Simulation summary

compound & space group & system & theory & κ$_{ph}$ ∥ a [W/m·K] & κ$_{lat}$ (b axis) [W/m·K] & lattice thermal conductivity along the c axis [W/m·K] \\
\hline
WTe$_2$ (tungsten ditelluride) & No. 187 & evaluated at temperature T = 600 K & r2SCAN+rVV10 & 14 & 14 & 0.50 \\